Q: What does PBEsol give for MnP-type nickel monosilicide in Pnma, orthorhombic (uniaxially strained by -1% along [001])?
A: The density of electronic states g(E) within roughly 0.2 eV on either side of the Fermi level is 0.277 states/eV per atom.